{"compound": "HfVSe3Te", "space_group": "Cm", "system": "sheet, 2 layers", "method": "rVV10", "net magnetic moment [μB/atom]": 0.21}
{"compound": "Ta2NbWS8", "space_group": "P-6m2, No. 187", "system": "indium dopant on a tungsten site (In_W), 1 in 4", "method": "r2SCAN+rVV10", "remark": "doubtful: the cells may differ in a second way, such as a distortion that only some of them made, so their differences needn't come from the stated change", "density of states within about 0.4 eV of the Fermi level [states/eV per atom]": 0.546}
{"compound": "Sr2O5I", "space_group": "C2, No. 5", "method": "SevenNet-0 (machine-learned potential)", "formation energy [eV/atom]": -1.80}
{"compound": "SrBiAs", "space_group": "C2/c, No. 15", "system": "europium dopant on a strontium site (Eu_Sr), 1 in 10", "method": "r²SCAN", "density of states within about 0.4 eV of the Fermi level [states/eV per atom]": 0.447, "spin polarisation near the Fermi level [%]": 28.02, "net spin moment of the cell [μB]": 6.784, "largest spin moment on one atom [μB]": 6.834}
{"compound": "B2 LaAg", "system": "(110)-oriented surface, 10.6 Å film", "method": "r2SCAN+SOC", "density of states within about 0.2 eV of the Fermi level [states/eV per atom]": 0.977}
{"compound": "FeCoPt4Ni3", "space_group": "Cm, No. 8", "method": "BEEF-vdW", "remark": "doubtful: it includes the strain energy of another functional's geometry", "energy of mixing from Fe2Pt4Ni3 and Co2Pt4Ni3 in the C2/m structure [meV/atom]": 0.021}
{"compound": "ordered CaS0.8Se0.2", "space_group": "C2/m, No. 12", "method": "r²SCAN", "formation energy [eV/atom]": -2.43}
{"compound": "Li2PdBr6", "space_group": "P-31m, No. 162", "system": "ultrathin sheet, 2 layers", "method": "HSEsol", "theoretical band gap [eV]": 2.23}
{"compound": "BaSi7P10", "space_group": "P1", "system": "Ge substituting for P (site 3 of 10), 1 in 20", "method": "r²SCAN", "theoretical widest gap near the Fermi level [eV]": 0.400, "theoretical gap between filled and empty levels [eV]": 0.400}
{"compound": "CsHg2GaTe4", "space_group": "I222", "system": "(001) surface, 18.9 Å film", "method": "HSE06", "surface energy [J/m2]": 0.08}
{"compound": "L12 Pd3Ag", "method": "PBEsol", "remark": "doubtful", "mean Fermi velocity [10⁵ m/s]": 3.127}
{"compound": "Rh7Ni2", "space_group": "P-31m, No. 162", "system": "(10-10)-oriented surface, 7.9 Å film", "method": "r²SCAN", "density of states within about 0.2 eV of the Fermi level [states/eV per atom]": 1.377, "spin polarisation near the Fermi level [%]": -1.28, "largest spin moment on one atom [μB]": 1.054}